DFT results

## In4PAs3 (No. 38)
HSE06 results
calculated band gap: 0.45 eV

## ScSbSe2Te (R3m)
PBE+D3(BJ) results
volume: 26.2 Å³/atom